## polar orthorhombic HfO$_{2}$ (space group Pca2₁), (111) film, biaxial strain ε = -3%, uniform switching, tetragonal pathway
r2SCAN meta-GGA results
remark: the same calculation in r2SCAN+rVV10 missed its lab check; the tetragonal structure is distorted; real films switch at far lower fields
intrinsic coercive field from the path's steepest slope (forward): 14.7 MV/cm
intrinsic coercive field from the path's steepest slope (backward): 14.7 MV/cm

## F⁻ formation from gaseous CrOF by electron-induced ion-pair dissociation, leaving CrO⁺
ωB97M-V//ωB97X-D3(BJ) results
remark: not checked against measurements
thermochemical threshold energy at 0 K: 10.27 eV

## MoCl$_{4}$* → MoCl$_{3}$* + Cl* on Mo(110) precovered with 23.2 B/nm², lateral cell area: 1.12 nm²
harmonic transition-state theory on r2SCAN+rVV10//rev-vdW-DF2 results
remark: the same calculation in rev-vdW-DF2 missed its lab check on clean surfaces' barriers; an adsorbed state may be short-lived; the barrier may be too low, as DFT didn't follow the whole path; may be too fast, as any rise to the separated fragments isn't counted
log10 of the forward rate constant in s⁻¹ (200 °C): 3.0
log10 of the forward rate constant in s⁻¹ (300 °C): 4.8
log10 of the forward rate constant in s⁻¹ (400 °C): 6.1

## an isolated pair of neutral Sc and Nb atoms, lowest electronic state found, classical scattering by the repulsive part of the potential, by centre-of-mass energy
scalar-relativistic r2SCAN results
remark: not checked against measurements
momentum-transfer cross section (at 100 eV): 3.89 Å²
momentum-transfer cross section (at 300 eV): 2.43 Å²
momentum-transfer cross section (at 1000 eV): 1.31 Å²
momentum-transfer cross section (at 3000 eV): 0.643 Å²

## CH$_{3}$C* → CH$_{3}$* + C* step on the tetragonal MoSi$_{2}$(112) surface with Si termination
rev-vdW-DF2 results
C-C distance in the transition state (breaking bond): 2.11 Å
magnitude of the transition state's imaginary frequency (rigid slab): 451 cm-1
net Bader charge on the adsorbate in the transition state: -1.92 e
zero-point correction to the forward barrier: -0.11 eV

## unpassivated, adsorbate-free Si(001) surface, 2×1, reaction Si3H8(g) → Si3H7* + H* (dissociative adsorption) at the two atoms of one dimer (bare Si and bare Si), lateral cell area of 2.36 nm²
r2SCAN+rVV10 results
remark: this method missed its lab check on barriers; a lower path may exist
activation barrier (from the adsorbed state): 0.17 eV
transition-state energy (relative to the separated reactants): -0.60 eV
reverse barrier: 2.08 eV
overall barrier (largest rise from any state to a later one): 0.17 eV

## fluorinated wurtzite ZnO(10-10), with 11.9 F per nm², ligand transfer F* + SiCl4 → Cl* + SiFCl3, which hands Cl to a top Zn atom (originally bonded to 4 F and 1 O; already with 1 Cl in place of as many F), 1.34 nm² cell
r2SCAN+rVV10 results
remark: this method missed its lab check on barriers; the surface is metastable, as it has a lower form
activation barrier (from the adsorbed state): 0.57 eV
transition-state energy (relative to the separated reactants): 0.03 eV
reverse barrier (from the adsorbed products): 1.54 eV
overall barrier (largest rise from any state to a later one, desorption included): 0.57 eV

## shorted ZrO$_{2}$-based FeCAP (Pca21 phase, (111) orientation) with VN(111) electrodes terminated by nitrogen, film thickness 6 cation planes, misfit strain taken up by rock-salt VN, sharp interfaces, no domain walls, P measured from cubic fluorite
LDA on r2SCAN+rVV10 geometries results
remark: the same calculation in HSE06 missed its lab check; the electrode is strained by up to 6.5%; an electrode reconstructed
electron barrier (interface that the polarization points away from): 0.90 eV
electron barrier (interface that the polarization points toward): 1.22 eV
hole barrier (interface that the polarization points away from): 2.90 eV
hole barrier (interface that the polarization points toward): 2.58 eV

## gas-phase reaction Fe(CO)4(NH3) → Fe(CO)3(NH3) + CO
ωB97M-V//PBE0-D3(BJ) results
remark: this method missed its lab check; unsure, as CCSD(T) disagrees; a ground state's spin is unsure
bond dissociation enthalpy at 298 K: 93.8 kJ/mol
Gibbs energy of reaction at 298 K and 1 bar: 39 kJ/mol
Gibbs energy of reaction at 500 K and 1 bar: 2 kJ/mol
Gibbs energy of reaction at 700 K and 1 bar: -34 kJ/mol

## amorphous Al$_{2}$O$_{3}$ with 7.2 OH/nm², H2 adsorbed on a full inhibitor layer of ethanethiol (bound by EtSH + OH* → C2H5S* + H2O; 4.5 per nm²), slab cell with a surface area of 1.11 nm²
r2SCAN+rVV10 results
remark: this method missed its lab check on layers' densities and losses; one patch of a glass that a learned potential made; the slab has a lower form
molecular adsorption energy (negative if bound): -0.05 eV

## the product complex of the gas-phase protolysis Nb((CH3)3CN)(N(CH3)2)3 + HCOOH → Nb((CH3)3CN)(N(CH3)2)2(HCOO) + HN(CH3)2, singlet
r2SCAN-D4//ωB97X-D3(BJ) results
remark: not checked against measurements
enthalpy at 298 K relative to the separated reactants: -155.8 kJ/mol

## bare Ru(0001) surface, reaction Hf(NMe2)4 → C8H23HfN4* + H* (by C-H scission; Hf(NMe2)4 = tetrakis(dimethylamido)hafnium) at a full inhibitor layer of methanethiol (bound by MeSH → CH3S* + ½ H2; 6.3 per nm²), slab cell with a surface area of 1.57 nm²
r2SCAN+rVV10 results
reacting C-H distance at the transition state: 1.63 Å
reacting H-Ru distance at the transition state: 1.81 Å
reacting C-Ru distance at the transition state: 2.95 Å

## gas-phase reaction MoO2Br2 + SiH(OSiH3)3 → MoH(O)2Br + SiBr(OSiH3)3, second reactant: a molecular model of a hydride; surface modeled: silica
transition-state theory with Eckart tunneling on ωB97M-V//ωB97X-D3(BJ) results
remark: not checked against measurements
log10 of the reaction probability per collision (100 °C, high-pressure limit): -20.7
log10 of the reaction probability per collision (200 °C, high-pressure limit): -17.8
log10 of the reaction probability per collision (300 °C, high-pressure limit): -15.8
log10 of the reaction probability per collision (400 °C, high-pressure limit): -14.4

## SiH2 adsorbed on Si-terminated NiSi2(111)
rev-vdW-DF2 results
shortest bond from adsorbate Si to surface Ni: 2.37 Å
shortest bond from adsorbate Si to surface Si: 2.45 Å
longest Si-H bond length within the adsorbate: 1.50 Å

## an adlayer of atomic Mo on Mo/N-terminated β-Mo2N(001), 1.08 nm² cell
r2SCAN+rVV10//rev-vdW-DF2 results
remark: not checked against measurements; at best metastable in rev-vdW-DF2; lies above a mixture of thinner and denser layers in rev-vdW-DF2
mean formation energy per adsorbate (11.1 per nm², against Mo(s)): 0.91 eV

## In(CH$_{3}$)$_{3}$ + SiH$_{4}$ → In(SiH$_{3}$)(CH$_{3}$)$_{2}$ + CH$_{4}$ (silylation, gas phase)
transition-state theory with Eckart tunneling on ωB97M-V//ωB97X-D3(BJ) results
remark: not checked against measurements
log10 of the reaction probability per collision (100 °C, high-pressure limit): -25.0
log10 of the reaction probability per collision (200 °C, high-pressure limit): -20.7
log10 of the reaction probability per collision (300 °C, high-pressure limit): -17.8
log10 of the reaction probability per collision (400 °C, high-pressure limit): -15.7